BaPt2Zn2 (I4/mmm)
functional: HSE06
density of states within about 0.2 eV of the Fermi level: 0.276 states/eV per atom

cubic Si4Sn3Ge (P-43m), C dopant on a Ge site, 1/4 substitution
functional: LDA
density of states within about 0.4 eV of the Fermi level: 0.060 states/eV per atom

RbKMgH4 (I4mm), (100) surface, 8.1 Å film
functional: HSE06
surface energy: 0.32 J/m²

rhombohedral Ir2Ni3 (R-3m)
functional: PBEsol
bulk modulus: 280 GPa

tetragonal SrCaCu2F8 (I-4), neutral native Cu interstitial, 24-atom supercell
functional: PBEsol
net spin moment of the cell: 3 μB
largest spin moment on one atom: 0.607 μB

trigonal HfTi3C2 (P-3m1), neutral C vacancy (next to 2 Hf and 4 Ti), 36-atom supercell, elemental reference states
functional: HSE06
remark: doubtful: it includes the strain energy of another functional's geometry
defect formation energy: 2.81 eV

cubic AuSnSb(001) (P2_13), film thickness 6.6 Å
functional: r²SCAN+SOC
remark: doubtful: the cells may differ in a second way, such as a distortion that only some of them made, so their differences needn't come from the stated change
work function: 4.38 eV

cubic MnCu3N (Pm-3m)
functional: HSE12s
net moment: 1.08 μB per atom

orthorhombic LuSn2(001) (Cmcm), film thickness 10.6 Å
functional: r2SCAN
density of states within about 0.2 eV of the Fermi level: 0.556 states/eV per atom

orthorhombic AuAg4Al (Cmmm), neutral Au on the Al site, 36-atom supercell, elemental reference states
functional: r2SCAN
defect formation energy: 0.14 eV

MgPtAl5 (P4/mmm), Zn substituting for Al (11-fold site), 1 in 20
functional: PET-OMat-S (machine-learned potential)
substitution energy: 0.16 eV

K2TeSe3 (P21/c), As substituting for Se (site 3 of 3), 1 in 12
functional: r2SCAN
substitution energy: 0.83 eV